Compound & Functional & Result \\
\hline
NiI adsorbed on Ni/Si-terminated NiSi(111) & rev-vdW-DF2 & d$_{min}$(Ni–Si), adsorbate Ni to surface Si 2.22 Å; minimum Ni(ads)-Ni(surf) bond distance 2.51 Å; d$_{min}$(I–Si), adsorbate I to surface Si 2.67 Å; adsorbate Ni–I bond length 2.55 Å \\
Ni(CH3N(CH2)CH2CH(CH3)O) adsorbed on Ni-terminated δ-Ni2Si(100) (axes b < a < c) & rev-vdW-DF2 & d$_{min}$(Ni–Si), adsorbate Ni to surface Si 2.36 Å; minimum Ni(ads)-Ni(surf) bond distance 2.43 Å; d$_{min}$(O–Si), adsorbate O to surface Si 1.76 Å; d$_{min}$(O–Ni), adsorbate O to surface Ni 2.00 Å; adsorbate Ni–C bond length 1.93 Å; adsorbate Ni–N bond length 1.99 Å \\